Calculated properties

The (031) surface of W2OsB2 (Pnnm) was studied in r2SCAN, where its γ_surf equals 2.67 J/m^2. Within r2SCAN, the (110) surface plane of tetragonal ScMo2Al4 (I4/mmm, #139) is found to have a γ_surf of 1.89 J/m^2.